crystal  system  functional  remark  indium-115 quadrupolar coupling C_Q [MHz]  η (EFG)
low-density a-InGaZnO₄ model with ρ = 4.75 g·cm⁻³  In atom (bonded to 5 O; 3.74 Å from the defect) at an O vacancy holding one H (charge -1; as H on metal; the missing O was bonded to 2 In and 1 Ga; nearest metals Ga at 1.9 Å, In at 2.0 Å, In at 3.1 Å, Zn at 3.1 Å and In at 3.8 Å)  r²SCAN  such values missed their lab check, which had only other elements; a learned potential made the glass; it may ionize in a larger cell; metals trap two of the electrons, and in HSE06 such forms are almost never as stable as charge +1  121  0.57
amorphous multicomponent oxide with In, Ga and Zn cations in a mole ratio of 2:1:1  In atom (bonded to 4 O and 1 H; to 5 O without the defect; 2.31 Å from the defect) at an O vacancy holding one H (charge -1; as H on metal; the missing O was bonded to 2 In and 2 Zn; nearest metals Zn at 1.5 Å, Zn at 2.1 Å, In at 2.5 Å, In at 2.5 Å and In at 2.9 Å)  r²SCAN  such values missed their lab check, which had only other elements; a learned potential made the glass; it may ionize in a larger cell; metals trap two of the electrons, and in HSE06 such forms are almost never as stable as charge +1; includes a lasting rearrangement of the glass  -158  0.55